First-principles data

an In vacancy near the interface of Al₂O₃ on cation-terminated In₀.₅Ga₀.₅As(001) (9.3 Å into the In0.5Ga0.5As from interface 2, the lower cation-terminated (001) face of In0.5Ga0.5As against Al2O3, at a site bonded to 4 As) was studied in TASK (remark: one site in one model; the defect moves or rebonds away from this site; not converged with the cell's size; the same calculation in HSE06 missed its lab check), where its effective electron correlation energy, U_eff, of the defect in charge state +1 equals 1.04 eV, its effective electron correlation energy, U_eff, of the defect in charge state 0 equals -0.83 eV and its effective electron correlation energy, U_eff, of the defect in charge state -1 equals 0.54 eV.